Computed values

amorphous multicomponent oxide with In, Ga and Zn cations in a mole ratio of 3:1:1, In atom (bonded to 6 O; 3.92 Å from the defect) at an O vacancy (charge 0; the missing O was bonded to 3 In and 1 Zn; nearest metals In at 1.8 Å, In at 2.1 Å, Zn at 2.4 Å, In at 2.4 Å and Ga at 2.9 Å) | r2SCAN (remark: such values missed their lab check, which had only other elements; a learned potential made the glass) | quadrupole coupling C_Q of ¹¹⁵In: 111 MHz | field-gradient asymmetry η: 0.82
amorphous multicomponent oxide with In, Ga and Zn cations in a mole ratio of 1:1:4, In atom (bonded to 5 O; 3.99 Å from the defect) at an O vacancy holding two H (charge 0; as two H on metals; the missing O was bonded to 1 In, 1 Ga and 2 Zn; nearest metals Ga at 1.8 Å, Zn at 2.1 Å, In at 2.4 Å, Zn at 2.6 Å and Ga at 3.3 Å) | r2SCAN (remark: such values missed their lab check, which had only other elements; a learned potential made the glass) | quadrupole coupling C_Q of ¹¹⁵In: 79 MHz | field-gradient asymmetry η: 0.78
amorphous multicomponent oxide with In, Ga and Zn cations in a mole ratio of 10:1:1, In atom (bonded to 5 O; 2.62 Å from the defect) at interstitial H (charge -1; as H on metal; nearest metals In at 1.8 Å, In at 2.6 Å, In at 2.9 Å, In at 3.0 Å and In at 3.1 Å) | r2SCAN (remark: such values missed their lab check, which had only other elements; a learned potential made the glass; the structure isn't a minimum in HSE06; usually not the lowest form at this charge) | quadrupole coupling C_Q of ¹¹⁵In: -162 MHz | field-gradient asymmetry η: 0.41
amorphous In2O3, In atom (bonded to 5 O at 2.12 to 2.18 Å) (the higher in coupling of 2 such), defect-free, quenched sample 7 | HSE06 on r2SCAN geometries (remark: such values missed their lab check, which had only other elements; a learned potential made the glass) | quadrupole coupling C_Q of ¹¹⁵In: 401 MHz